Computed values

Within r2SCAN+rVV10, an adsorbed O atom on GaAs(110) with every outermost Ga capped by one OH and every outermost As by one H (coverage 0.74 per nm²) (remark: the surface is metastable, as it has a lower form; at best metastable, as a reacted form is lower in r2SCAN+rVV10; a bond of the surface opens) is found to have a length of the shortest adsorbate-to-surface O-Ga bond of 1.83 angstrom and a length of the shortest adsorbate-to-surface O-As bond of 1.75 angstrom.